melt-quenched amorphous InGaZnO4 (quench rate 3 K/ps), O atom (bonded to 1 In and 2 Ga; 3.15 Å from the defect) at interstitial H (charge +1; as a hydroxyl; nearest metals Zn at 2.4 Å, In at 2.6 Å, In at 2.7 Å, In at 2.8 Å and In at 2.8 Å)
functional: r2SCAN
remark: such values missed their lab check; a learned potential made the glass
C_Q(¹⁷O): 4.39 MHz
asymmetry parameter η of the electric field gradient tensor: 0.69